DFT results

1. bare Cu(111), surface Cu atom (bonded to 9 Cu, and to Cl and W of the adsorbate; 0.1 Å above the adsorbate-free surface's top heavy atom; one of 3 alike) beside the adsorbed product of the step WCl5 → WCl4* + Cl*, coverage 1.14 per nm²: r²SCAN on r²SCAN+rVV10 geometries (remark: may be in another magnetic state; the product may have lower forms) atoms-in-molecules (AIM) charge on Cu in the ground state 0.13 e, Bader charge of Cu with the core hole (hole charge included) 0.64 e, initial-state Cu 2p3/2 CLS range over like atoms (max − min) 0.22 eV
2. monoclinic HfO2 [P2_1/c, monoclinic], nearest-neighbor Ca_Hf–Cu_i pair, charge -3, atom: Cu with 4 O at 1.97 to 2.42 Å, 4 Hf at 2.56 to 2.81 Å and 1 Ca at 2.58 Å, part of the defect: r²SCAN QTAIM atomic charge of Cu in the ground state -0.04 e
3. IrSi [Pnma, orthorhombic], Cu_Ir center: r²SCAN Bader charge on Cu 0.10 e, magnetic moment on the Cu atom 0 μB, V_rel -1.0 Å³, shortest copper-silicon distance 2.43 Å, shortest copper-iridium distance 2.70 Å
4. OsAl [Pm-3m, cubic], Cu diffusion by exchange with a vacancy, on the Al sublattice, in a pair with one Al vacancy: r²SCAN (remark: in the lowest pair an atom of Os has filled the Al vacancy and left its own site empty) copper Bader net charge in the minimum-energy state 0.15 e, Cu magnetic moment in the lowest-energy configuration 0 μB, defect-induced volume change upon relaxation, lowest-energy state -3.0 Å³, closest Cu-Os contact in the lowest-energy structure 2.54 Å, closest Cu-Al contact in the lowest-energy structure 2.88 Å
5. Ni2Al3 [P-3m1, trigonal], Cu diffusion by exchange with a vacancy, on the Al sublattice, in a pair with one Al vacancy: r²SCAN Bader atomic charge of copper in the transition-state configuration -0.34 e, local magnetic moment on Cu in the transition state 0 μB, relaxation volume ΔV_rel at the transition state -5.3 Å³, shortest Cu-Ni interatomic distance at the saddle point 2.35 Å, shortest Cu-Al interatomic distance at the saddle point 2.48 Å